Calculations on a neutral Se-site vacancy in SnGeSSe (R3m, #160) (28-atom supercell) with GGA-PBEsol yield an average nearest-neighbor outward relaxation at the defect site of -0.019 Å and a maximum change in position of a host atom of 0.420 Å.
Calculations on a neutral Ti vacancy (next to 6 N) in Ti3CN2 (P-3m1) (24-atom cell) with GGA-PBE yield an average nearest-neighbor outward relaxation at the defect site of 0.080 Å and a maximum change in position of a host atom of 0.080 Å.
With GGA-PBEsol, we obtain for a neutral Pd-site vacancy in PtPdSe4 (P21/c, #14) (24-atom supercell) an average nearest-neighbor outward relaxation at the defect site of 0.079 Å and a maximum change in position of a host atom of 0.258 Å.
Calculations on a neutral Al-on-Sb antisite defect (site 1 of 4) in Al3AsSb2 (P3m1, #156) (48-atom supercell) with GGA-PBE yield an average nearest-neighbor outward relaxation at the defect site of -0.067 Å and a maximum change in position of a host atom of 0.105 Å.
With GGA-PBEsol, we obtain for a neutral Co-site vacancy in SrCo2P2 (I4/mmm, #139) (25-atom supercell) an average nearest-neighbor outward relaxation at the defect site of -0.177 Å and a maximum change in position of a host atom of 0.184 Å.
With PBE+D3(BJ), we obtain for a neutral Nb-site vacancy (site 3 of 3) in TaNb3S8 (P2/m, #10) (24-atom supercell) an average nearest-neighbor outward relaxation at the defect site of -0.068 Å and a maximum change in position of a host atom of 0.213 Å.
Calculations on a neutral S-on-Ag antisite defect (3-fold site) in silver sulfide (Cmcm, #63) (24-atom supercell at -2.4% (001) epitaxial strain) with GGA-PBEsol yield an average nearest-neighbor outward relaxation at the defect site of 0.075 Å and a maximum change in position of a host atom of 1.105 Å.
With GGA-PBE, we obtain for a neutral Fe vacancy in bcc iron (32-atom supercell) an average nearest-neighbor outward relaxation at the defect site of -0.074 Å and a maximum change in position of a host atom of 0.074 Å.
Calculations on a neutral Nb-site vacancy in Ta2NbC3 (P-3m1, #164) (24-atom supercell) with GGA-PBEsol yield an average nearest-neighbor outward relaxation at the defect site of 0.026 Å and a maximum change in position of a host atom of 0.105 Å.
With PBE+D3(BJ), we obtain for a neutral Bi vacancy (next to 3 Bi and 3 Se) in laitakarite (Bi4Se3) (R-3m) (under +0.8% of biaxial strain in the (0001) plane, 28-atom cell) an average nearest-neighbor outward relaxation at the defect site of -0.151 Å and a maximum change in position of a host atom of 0.288 Å.
Calculations on a neutral S-on-Sb antisite defect in ullmannite (nickel antimony sulfide) (24-atom supercell) with r²SCAN yield an average nearest-neighbor outward relaxation at the defect site of -0.169 Å and a maximum change in position of a host atom of 0.225 Å.
Calculations on a neutral Mo-site vacancy in MoSiC2 (P63mc, #186) (32-atom supercell) with GGA-PBE yield an average nearest-neighbor outward relaxation at the defect site of 0.212 Å and a maximum change in position of a host atom of 0.445 Å.
With PBE+D3(BJ), we obtain for a neutral Se-on-Sn antisite defect in SnGeSSe3 (P3m1, #156) (24-atom supercell) an average nearest-neighbor outward relaxation at the defect site of -0.036 Å and a maximum change in position of a host atom of 0.044 Å.
Calculations on a neutral Sb-site vacancy in InGa2SbAs2 (P3m1, #156) (24-atom supercell) with DFT-LDA yield an average nearest-neighbor outward relaxation at the defect site of -0.191 Å and a maximum change in position of a host atom of 0.363 Å.
With GGA-PBE, we obtain for a neutral W-site vacancy in WMoN2 (P63/mmc, #194) (32-atom supercell) an average nearest-neighbor outward relaxation at the defect site of 0.031 Å and a maximum change in position of a host atom of 0.201 Å.
With DFT-LDA, we obtain for a neutral Al-on-Cu antisite (next to 7 Al, 3 Cu and 1 Pt) in PtNi2Cu2Al5 (P3m1) (30-atom cell) an average nearest-neighbor outward relaxation at the defect site of 0.061 Å and a maximum change in position of a host atom of 0.189 Å.
With r²SCAN, we obtain for a neutral Zr vacancy in ZrTaSi2 (R-3m) (28-atom cell) an average nearest-neighbor outward relaxation at the defect site of -0.158 Å and a maximum change in position of a host atom of 0.172 Å.
Calculations on a neutral S-site vacancy in proustite silver thioarsenite (28-atom supercell) with GGA-PBEsol yield an average nearest-neighbor outward relaxation at the defect site of -0.481 Å and a maximum change in position of a host atom of 1.361 Å.
Calculations on a neutral As-site vacancy (next to 1 Ga and 3 In) in InGa5As2Sb4 (P3m1, #156) (36-atom supercell) with r²SCAN yield an average nearest-neighbor outward relaxation at the defect site of -0.436 Å and a maximum change in position of a host atom of 0.453 Å.
Calculations on a neutral Y-on-Ru antisite defect in YRu2Si2 (I4/mmm, #139) (25-atom supercell) with r²SCAN yield an average nearest-neighbor outward relaxation at the defect site of 0.276 Å and a maximum change in position of a host atom of 0.278 Å.
Calculations on a neutral P vacancy (site 1 of 2) in B3P2Sb (P3m1) (24-atom cell) with GGA-PBE yield an average nearest-neighbor outward relaxation at the defect site of 0.704 Å and a maximum change in position of a host atom of 0.862 Å.
Calculations on a neutral In-site vacancy in In2Ga3Sb5 (C2, #5) (30-atom supercell) with r²SCAN yield an average nearest-neighbor outward relaxation at the defect site of -0.324 Å and a maximum change in position of a host atom of 0.369 Å.
With r²SCAN, we obtain for a neutral Hf-on-Si antisite defect (next to 6 Hf and 2 Si) in C49 hafnium disilicide (30-atom supercell) an average nearest-neighbor outward relaxation at the defect site of 0.038 Å and a maximum change in position of a host atom of 0.237 Å.
Calculations on a neutral Ag-site vacancy (next to 6 Ag, 2 Au and 4 Pd) in PdAuAg2 (Pmm2, #25) (32-atom supercell) with GGA-PBEsol yield an average nearest-neighbor outward relaxation at the defect site of -0.033 Å and a maximum change in position of a host atom of 0.072 Å.
With GGA-PBEsol, we obtain for a neutral Hf-on-Nb antisite in Hf2Ti2NbN5 (Imm2) (50-atom cell) an average nearest-neighbor outward relaxation at the defect site of -0.009 Å and a maximum change in position of a host atom of 0.052 Å.
With GGA-PBE, we obtain for a neutral Pt-site vacancy (site 2 of 2) in Pt3Fe (P4/mmm, #123) (32-atom supercell) an average nearest-neighbor outward relaxation at the defect site of -0.056 Å and a maximum change in position of a host atom of 0.058 Å.
Calculations on a neutral Mo-site vacancy in TiMoTe4 (P-6m2, #187) (24-atom supercell) with rev-vdW-DF2 yield an average nearest-neighbor outward relaxation at the defect site of -0.057 Å and a maximum change in position of a host atom of 0.071 Å.
Calculations on a neutral N vacancy in r-BN (R3m) (50-atom cell) with r2SCAN+rVV10 yield an average nearest-neighbor outward relaxation at the defect site of -0.115 Å and a maximum change in position of a host atom of 0.115 Å.
Calculations on a neutral P-site vacancy in GaAlNP (Pmm2, #25) (32-atom supercell) with GGA-PBEsol yield an average nearest-neighbor outward relaxation at the defect site of -0.233 Å and a maximum change in position of a host atom of 0.432 Å.
Calculations on a neutral Ga-site vacancy in AlCu2GaO4 (P-3m1, #164) (32-atom supercell) with GGA-PBEsol yield an average nearest-neighbor outward relaxation at the defect site of 0.110 Å and a maximum change in position of a host atom of 0.128 Å.
With r²SCAN, we obtain for a neutral O-site vacancy (next to 3 Cd and 1 Zn) in CdZnO2 (P3m1, #156) (36-atom supercell) an average nearest-neighbor outward relaxation at the defect site of -0.204 Å and a maximum change in position of a host atom of 0.336 Å.
With GGA-PBE, we obtain for a neutral Y vacancy (next to 12 Al and 4 Y) in LaY3Al8 (P-4m2) (24-atom cell) an average nearest-neighbor outward relaxation at the defect site of -0.010 Å and a maximum change in position of a host atom of 0.247 Å.